Formula & Symmetry & Case & Theory & Remark & Substitution energy E$_{sub}$ [eV] \\
\hline
Li$_5$NCl$_2$ & No. 166 & C-on-N substitution, 1 in 4 & SCAN & doubtful: it includes the strain energy of another functional's geometry & 4.07 \\
TaTe4 & C2/c & Ti substituting for Ta, 1 in 6 & r²SCAN & doubtful: it includes the strain energy of another functional's geometry & -1.14 \\